{"formula": "ZnIn4As4S", "sg": "R3m", "xc": "DFT (PBEsol)", "calculated band-gap energy [eV]": 0.0}